Simulation summary

Compound  Symmetry  System  Method  Result
AlPtV  F-43m  -  r2SCAN  heat of formation -0.65 eV per atom
AlB2N3  Cm  -3% uniaxial strain along [100], other dimensions held  HSE06+BSE  real part of the complex refractive index at 589 nm with excitonic effects 2.339